| crystal | symmetry | method | ΔH_mix relative to BeRuSi (I4mm) and BeFeSi (I4mm) [meV atom⁻¹] |
|---|---|---|---|
| Be2FeRuSi2 (beryllium iron ruthenium silicide) | Amm2, orthorhombic | SevenNet-0 (machine-learned potential) | 62.30 |